First-principles data

| compound | space group | system | method | remark | result |
|---|---|---|---|---|---|
| gaseous RuF2 | - | name: ruthenium difluoride | CCSD(T)//ωB97X-D3(BJ) | not checked against measurements | vertical ionisation energy (VIE) 10.67 eV; adiabatic ionisation potential (AIP) 10.49 eV; vertical electron affinity 1.94 eV; adiabatic electron affinity (AEA) 2.01 eV; anion VDE 2.10 eV |
| slab model of the monoclinic Hf$_{0.5}$Zr$_{0.5}$O$_{2}$ (010) surface (P21/c, free-standing, 12 cation layers) | - | clean surfaces, Hf and Zr occupying alternate lattice planes | r2SCAN+rVV10 | not checked against measurements | average bond length in cation layer 1 from the surface with the higher vacuum level 2.082 Å; average bond length in cation layer 2 from the surface with the higher vacuum level 2.136 Å; average bond length in cation layer 3 from the surface with the higher vacuum level 2.131 Å; average bond length in cation layer 4 from the surface with the higher vacuum level 2.133 Å; average bond length in cation layer 5 from the surface with the higher vacuum level 2.133 Å; average bond length in cation layer 6 from the surface with the higher vacuum level 2.134 Å |
| amorphous SiO$_{2}$ surface with 1.4 free OH/nm² | - | etch step (*O)3Si(OH) + HF(g) → (*O)2SiF(OH) + *OH (HF breaking the Si-O back bond, with a neighbouring group of the surface as the proton's relay), initial d(Si-O) = 1.62, 1.63, 1.65, 1.66 Å at the reacting Si, 1.63 Å bond broken, cell area 1.45 nm² | r2SCAN+rVV10 | one patch of a glass that a learned potential made; one site of one small amorphous model; the surface is metastable, as it has a lower form | position of the slab's highest filled level prior to reaction, with the vacuum level set to zero -8.00 eV; lowest unoccupied level of the slab relative to the vacuum level before reaction -2.21 eV |
| gaseous CH2Ph⁻ | - | singlet, anion of: benzyl radical | ωB97X-D3(BJ) | - | Hirshfeld charge of the CH$_{2}$ group -0.35 e; Hirshfeld atomic charge of the C with no bonds to H -0.09 e; lowest net Hirshfeld charge on any CH fragment -0.17 e; Hirshfeld charge of the most positive CH group -0.09 e |
| reaction Al(C2H5)2(acac)* → Al(C2H5)(acac)* + C2H5* on Al/Ir-terminated IrAl(110) | - | acac: acetylacetonate | RPBE//rev-vdW-DF2 | a bond is so stretched that an adsorbate may be little more than its pieces; the reactant is unbound in this method, so this means little | activation energy from the adsorbed reactant 0.25 eV |
| isolated system of one neutral lithium atom and one neutral hafnium atom | - | lowest electronic state found, classical scattering, repulsive part of the potential, vs. center-of-mass energy | scalar-relativistic LDA | not checked against measurements | momentum-transfer cross section at 100 eV 2.09 Å²; momentum-transfer cross section at 300 eV 1.12 Å²; momentum-transfer cross section at 1000 eV 0.506 Å²; momentum-transfer cross section at 3000 eV 0.214 Å² |
| chlorinated m-HfO$_{2}$(-111), Cl areal density 9.2 × 10¹⁴ cm⁻² | - | reaction Hf* + 4 Cl* + 2 CH3CN(g) → Hf vacancy + HfCl4(CH3CN)2(g) at a top Hf atom (originally bonded to 4 O and 3 Cl), cell area 1.31 nm² | HSE06-D3(BJ)//r2SCAN+rVV10 | not checked against measurements; includes the strain of a crowded layer; may include a rearrangement of the surface | overall energy of reaction per atom etched 0.55 eV |
| one Ta atom on free-standing monolayer 1T-HfSe2 with one Se vacancy in the upper face | - | at the transition state for passing through | r2SCAN+rVV10 | the spin state depends on the k-mesh | Hirshfeld magnetic moment of Ta 1.01 μB; total magnetic moment 1 μB |
| aqueous cleavage of the Si-H bond of Si(OH)-H on an edge of a ten-atom cage cut from silicon and capped with H, as on a (100) face (a cluster model of silicon) by F⁻ | - | 3 extra explicit H2O, [etchant] = 1 M, associative pathway | ωB97M-V/SMD//B3LYP-D4 | this method missed its lab check | Gibbs free energy of association of the separated reactants into the reactant complex at 25 °C 17.6 kJ/mol; ΔG(INT) vs. separated reactants (adduct, 25 °C) 25.2 kJ/mol; ΔG(TS2) vs. separated reactants (Si-H breaks, 2 H transfers, 25 °C) 86.4 kJ/mol; relative free energy of the product complex (PC) at 25 °C, with the sum of the isolated reactants set to zero -44.7 kJ/mol |
| amorphous MgSiO3 | - | reaction Mg-O + H2O → Mg-OH + H-O of one molecule with one Mg-O bond, mean over 2 typical bonds | r2SCAN on r2SCAN+rVV10 geometries | barely checked against measurements; a learned potential made the glass; probably about 0.2 eV too low, to judge by coupled cluster on molecules; the search is unsure in glasses with a metal; many such bonds gave no path; the molecule may have easier ways to react; at some sites the attacked bond doesn't fully break; at some sites the product is barely a minimum | energy of the transition state with respect to the separated reactants (free molecule and glass) 0.90 eV |
| LiRhIn2 | Fm-3m | - | LAK | not checked against measurements | specific Sharvin conductance, (001) plane 0.796 ×10¹⁵ S/m²; specific Sharvin conductance, (110) plane 0.771 ×10¹⁵ S/m²; specific Sharvin conductance, (111) plane 0.801 ×10¹⁵ S/m²; ballistic conductance per area, mean over all planes 0.789 ×10¹⁵ S/m² |
| Si(100)-(2×1), with one F on each dimer atom | - | one impact of a neutral 25 eV Ar atom, incident along the normal, aimed at a point 0.1 Å from the highest atom, which is F, on a line that passes 0.11 Å from F 1.5 Å above the top and 0.60 Å from Si at the top, slab at 0 K, at the moment of the greatest force on the projectile | r2SCAN+rVV10 on r2SCAN geometries | not checked against measurements; one trajectory, not a mean | PE vs. resting slab + distant projectile 11.47 eV |
| reaction SiF(OH)$_{2}$(g) + e⁻ → SiF(OH)(g) + OH⁺(g) + 2e⁻ | - | - | r2SCAN-D4//ωB97X-D3(BJ) | not checked against measurements | thermodynamic energy threshold E$_{thr}$ at 0 K 16.60 eV |
| single Na atom on freestanding GaSe monolayer with one Se vacancy in the top Se layer | - | adatom site after deposition from below | r2SCAN+rVV10 | this method missed its lab check | height above the mid-plane of the sheet -4.29 Å |
| aqueous Si–N bond cleavage in SiF$_{3}$-NHSiH$_{3}$ (Si3N4 cluster model) by H2O with the assistance of H$_{3}$PO$_{4}$ | - | 3 extra explicit H2O, [etchant] = 1 M, associative pathway | ωB97M-V/SMD//B3LYP-D4 | this method missed its lab check; ωB97M-V's Si-N barriers are far below those from measured etch rates | Gibbs free energy of activation ΔG‡ at 25 °C for the greatest climb from the reactants or any previously reached minimum 39.0 kJ/mol; log10 k (Eyring, per bond, k in s⁻¹, 25 °C, 1 M etchant) 6.0; log_10 of the per-bond second-order Eyring rate constant (M⁻¹ s⁻¹) at 25 °C in the dilute limit 6.0 |
| amorphous InGaZnO4 of low density (5.53 g/cm³) | - | O atom (bonded to 1 Ga and 3 Zn; 3.12 Å from the defect) at interstitial H (charge -1; as a hydroxyl; nearest metals Zn at 2.4 Å, Zn at 2.5 Å, Zn at 2.7 Å, In at 3.2 Å and Ga at 3.3 Å) | r2SCAN meta-GGA | not checked against measurements; a learned potential made the glass; it may ionize in a larger cell; metals trap two of the electrons, and in HSE06 such forms are almost never as stable as charge +1; includes a lasting rearrangement of the glass; without the cell's charged background, about 0.2 eV higher per unit of positive charge; with the core hole its sign may differ | O 1s BE shift (initial state only) vs. mean O BE of the defect-free film 0.16 eV; change in the atom's initial-state O 1s binding energy on introducing the defect -0.33 eV |
| ZrO$_{2}$ (polar orthorhombic, Pca2_1) with Si on 6.25% of cation sites, dopants filling adjacent cation planes in turn, the planes perpendicular to the orthorhombic c axis of the polar phase | - | homogeneous switching via polar/spacer layer exchange, stress-free Zr$_{30}$Si$_{2}$O$_{64}$ cell | DFT (PBEsol) | the same calculation in r2SCAN+rVV10 missed its lab check; real films switch at far lower fields | ideal coercive field from the steepest point of the switching energy profile, forward 2.2 MV/cm; intrinsic switching field from the maximum slope of the energy path, backward 7.1 MV/cm |
| gaseous cyclo[CH(CH3)CH2CH2CH2CH2] | - | at 10 Pa with 100 Pa N$_{2}$ as the bath gas | unimolecular rate theory on CCSD(T)//PBE0-D3(BJ) | the same calculation in ωB97M-V missed its lab check on main-group rates; faster routes may be missing | log10 of an upper bound on the total one-step unimolecular decomposition rate in s⁻¹ at 100 °C -31.2; log10 of an upper bound on the total one-step unimolecular decomposition rate in s⁻¹ at 200 °C -20.5; log10 of an upper bound on the total one-step unimolecular decomposition rate in s⁻¹ at 300 °C -13.6; log10 of an upper bound on the total one-step unimolecular decomposition rate in s⁻¹ at 400 °C -8.7; T(k$_{tot}$,upper = 0.01 s⁻¹) for one-step unimolecular decomposition 610 °C |
| CuAl$_{2}$ | I4/mcm | In-for-Al substitution | DFT (PBEsol) | not checked against measurements | ΔE$_{f}$ relative to the most stable In site (Cu-rich limit set by E$_{f}$ = 0 for a native defect) 0.00 eV; ΔE$_{f}$ relative to the most stable In site (Al-rich limit set by E$_{f}$ = 0 for a native defect) 0.00 eV; formation energy above that of the most favorable In site, for chemical potentials at the middle of their allowed range 0.00 eV |
| a-Si$_{3}$N$_{4}$ with 4.3 NH$_{2}$/nm² and 4.3 NH/nm² | - | reaction N-H* + SiH2I2 → N-SiH2I* + HI, supercell area of 1.16 nm² | HSE06-D3(BJ)//r2SCAN+rVV10 | not checked against measurements; its edge-sharing tetrahedra may be unusually reactive; one patch of a glass that a learned potential made; the adsorbed by-product has given its proton to another atom; the slab has a lower form | reaction energy from the separated reactants to the adsorbed products -1.85 eV; by-product desorption energy 1.42 eV |
| coherent epitaxial Pd layer on the clean θ-TaN(0001) surface with Ta as the outermost substrate layer | - | θ = 3 ML | r2SCAN+rVV10 | the slab's magnetism may be an artefact | electron work function 5.15 eV; shortest distance between the first layer and substrate Ta atoms 2.71 Å; Bader atomic charge averaged over the first layer -0.45 e; abs(m$_{s}$) per atom in the topmost layer, Hirshfeld partitioning 0.30 μB; E$_{d}$ − E$_{F}$ of the surface layer -1.53 eV |
| surface-bound CH$_{3}$CCHCCH$_{3}$ on aluminum-terminated RuAl(100) | - | - | rev-vdW-DF2 | - | minimum bond length from adsorbed-species carbon to surface aluminum 2.12 Å; r$_{max}$(C–C), adsorbate-internal bonds 1.53 Å |
| gas-phase dissociative electron attachment e⁻ + SiH(NHtBu) → Si(NHtBu)⁻ + H | - | - | r2SCAN-D4//ωB97X-D3(BJ) | not checked against measurements; a ground state's spin is unsure | thermodynamic energy threshold E$_{thr}$ at 0 K 2.85 eV |
| fluorinated silica glass (SiOF) at 7 at.% F (simulated as Si$_{36}$F$_{8}$O$_{68}$) | - | one H2O molecule, most stable site in a single supercell, center 2.63 Å from the nearest unperturbed host atom, shortest guest–host distance d(H–O) = 2.01 Å, static | r2SCAN+rVV10 | the glass is a bond-switching model | harmonic vibrational frequency of the guest's 7th highest mode with the glass atoms frozen 190 cm-1; harmonic vibrational frequency of the guest's 8th highest mode with the glass atoms frozen 160 cm-1; harmonic vibrational frequency of the guest's 9th highest mode with the glass atoms frozen 120 cm-1 |